With PBEsol ΔSCF on r²SCAN+rVV10 geometries, we obtain for a surface Ta atom (bonded to 4 N, and to N of the adsorbate; 0.5 Å below the adsorbate-free surface's top heavy atom) beside intact adsorbed HfCp(NMe2)3 on adsorbate-free cubic-phase TaN(100) with structural distortion (coverage 0.65 per nm²) (remark: its lab check passed, but had no case like this; the thin slab distorts; the surface is metastable, as it has a lower form; the slab is probably too thin, so it may be 0.4 eV off; its calibration, in a metal, may not carry over; a bond of the surface opens) a BE(Ta 4f7/2) relative to the Fermi edge with single-line experimental calibration of 23.24 eV.